HSE06 on r²SCAN+rVV10 geometries predicts that (Al, Li) co-doped anatase TiO2 (1 Al_Ti + 1 Li_i in 8 f.u.) (lowest arrangement found, stress-free, space group P222) (remark: not checked against measurements) has a calculated E_gap of 3.61 eV.